First-principles data

According to r2SCAN, monoclinic FeTl<sub>3</sub>Na<sub>3</sub>O<sub>8</sub> (space group C2/m) has a number of electrons in occupied 6s states per Tl atom of 0.8, an occupied Tl 6s band center relative to the valence band maximum of -5.70 eV, a number of electrons in occupied 6p states per Tl atom of 0.7, an occupied Tl 6p band center relative to the valence band maximum of -3.46 eV, a number of electrons in occupied 3d states per Fe atom of 5.7 and an occupied Fe 3d band center relative to the valence band maximum of -4.32 eV.
At the r2SCAN+rVV10 level, Ba2Y3Te6 (space group C2/m) shows a minimum yttrium–tellurium bond distance d<sub>min</sub> of 3.08 Å and a minimum barium–tellurium bond distance d<sub>min</sub> of 3.42 Å.
According to r2SCAN, orthorhombic Ti<sub>3</sub>ZrN<sub>4</sub> (space group Cmmm) has a visible light transmittance of a 10 nm film of 71 %, a bandwidth of hyperbolic dispersion of 0.00 eV and an avg. Im ε<sub>inter</sub> for λ from 800 to 2500 nm of 8.2.
According to r2SCAN, orthorhombic VTaP (space group Pnma) has a minimum vanadium–phosphorus bond distance d<sub>min</sub> of 2.36 Å and a minimum tantalum–phosphorus bond distance d<sub>min</sub> of 2.56 Å.